Formula	Symmetry	Case	Theory	Remark	Result
BaTa2Se3S3	Cm, No. 8	-	r²SCAN	doubtful	hole conductivity effective mass (directional harmonic mean) 0.921 mₑ
ordered Sr0.75Ca0.25Se	Pm-3m, No. 221	-	GGA-PBEsol	-	hole conductivity effective mass (directional harmonic mean) 0.389 mₑ; Voigt–Reuss–Hill shear modulus 30.25 GPa; aggregate Young's modulus Y (VRH) 74.68 GPa; frequency of the highest optical mode at Γ in the computed cell 161.0 cm-1; energy of mixing ΔE_mix (reference states: SrSe and CaSe, both in space group Fm-3m) 18.05 meV atom⁻¹; Poisson's ratio (Hill) 0.235
W2Mo3S2Se8	Cm, No. 8	-	HSE06+D3(BJ)	-	hole conductivity effective mass (directional harmonic mean) 0.774 mₑ
Mg2AgGaSe4	I-42m, No. 121	-	r²SCAN	doubtful	hole conductivity effective mass (directional harmonic mean) 0.591 mₑ
CsTlK2S2	Pmn21, No. 31	-	r²SCAN	-	hole conductivity effective mass (directional harmonic mean) 1.264 mₑ; median optical transition energy E_med 5.025 eV
ordered WS1.5Te0.5	P2/m, No. 10	two-dimensional structure, thickness of 2 layers	DFT-LDA	-	hole conductivity effective mass (directional harmonic mean) 2.569 mₑ
CdZn4S3Se2	I-4m2, No. 119	-	vdW-DF2	-	hole conductivity effective mass (directional harmonic mean) 0.308 mₑ
Y4Cu4O4SeS3	I4mm, No. 107	-	r²SCAN	-	hole conductivity effective mass (directional harmonic mean) 0.831 mₑ; energy of mixing ΔE_mix (reference states: YCuOSe and YCuOS, both in space group P4/nmm) 1.521 meV atom⁻¹
cubic cesium cadmium bromide	-	-	GGA-PBEsol	doubtful	hole conductivity effective mass (directional harmonic mean) 0.462 mₑ
CaBiSbO4	Cm, No. 8	-	r²SCAN	-	hole conductivity effective mass (directional harmonic mean) 1.945 mₑ; Voigt–Reuss–Hill shear modulus 27.24 GPa; aggregate Young's modulus Y (VRH) 68.38 GPa; frequency of the highest optical mode at Γ in the computed cell 555.2 cm-1; energy of mixing ΔE_mix (reference states: CaBi2O4 and CaSb2O4, both in space group C2/m) 8.279 meV atom⁻¹; Poisson's ratio (Hill) 0.255
HfTiSnS6	R3, No. 146	-	rVV10	doubtful: the gap is so narrow that the bands may be inverted	hole conductivity effective mass (directional harmonic mean) 0.757 mₑ
KCuS	Pnma, No. 62	-	HISS	doubtful	hole conductivity effective mass (directional harmonic mean) 1.137 mₑ
MnRhCl6	C2, No. 5	-	r2SCAN+rVV10	doubtful: the gap is so narrow that the bands may be inverted	hole conductivity effective mass (directional harmonic mean) 2.716 mₑ
GaAl2Te3	C2/m, No. 12	-	DFT-LDA	-	hole conductivity effective mass (directional harmonic mean) 0.414 mₑ
ZrP2O6F2	P-3m1, No. 164	-	r2SCAN+D3(BJ)	doubtful	hole conductivity effective mass (directional harmonic mean) 2.202 mₑ
Sr2AlGeAs	P21/m, No. 11	-	LAK	-	hole conductivity effective mass (directional harmonic mean) 0.238 mₑ